Simulation summary

| Formula | Symmetry | Case | Functional | Remark | Result |
|---|---|---|---|---|---|
| WMo2Se2Te4 | P-6m2, #187 | W-site Sb, substitution level 1/4 | MACE-MPA-0 (machine-learned potential) | doubtful: it includes the strain energy of another functional's geometry | substitution energy 2.32 eV |
| Ti3Zn2O | P4132 | (001) surface, 6.7 Å film | hybrid DFT (HSE06) | - | work function 3.70 eV |
| BeCd3S2Te2 | R3m | neutral Be vacancy, 32-atom cell, from the pure elements | DFT-PBEsol | doubtful | formation energy 2.30 eV |
| NiPdCu4Si2 | Cmmm, #65 | - | RPA@r2SCAN | - | energy of mixing from NiCu2Si and PdCu2Si in the I4/mmm structure 8.751 meV/atom |
| MoIr2 | - | (001)-oriented film, ~11 Å thick ({0001} of the parent hexagonal lattice), outermost Ir replaced by Co | DFT (r2SCAN) | - | density of states within about 0.2 eV of the Fermi level 0.803 states/eV per atom; spin polarisation near the Fermi level -6.04 %; largest spin moment on one atom 1.808 μB |
| Mn2FeSi | I4/mmm, #139 | - | DFT-PBEsol | doubtful | lattice constant a 3.902 Å; lattice constant c 11.20 Å |
| Mg9In2Al | P4/mmm, #123 | neutral Al-on-In antisite, relative to the pure elements, supercell of 48 atoms | PET-OMAD-S (machine-learned potential) | - | formation energy 0.48 eV |
| Cd7S2Te5 | R3m, #160 | - | hybrid DFT (HSE06) | - | computed widest gap near the Fermi level 0.979 eV; computed gap between filled and empty levels 0.979 eV |
| Na2HgSnSe4 | I-4, #82 | (100) slab, 6.7 Å slab | DFT-PBEsol | - | electron affinity 3.84 eV |
| MgRu2Sn2 | P4/mbm, #127 | (100) slab, 3.7 Å slab | DFT (r2SCAN) | - | mean distance to the nearest neighbour 2.619 Å; distance between the film's outermost nuclei 3.215 Å; shortest distance between two atoms 2.396 Å |
| Au7Al3 | P6_3mc, #186 | Al-site In, substitution level 1/12 | hybrid DFT (HSE06) | - | substitution energy 0.44 eV |
| Ca2PN3 | Cmce, #64 | (001) slab, 11.2 Å slab | DFT (LDA) | - | computed band gap 2.49 eV |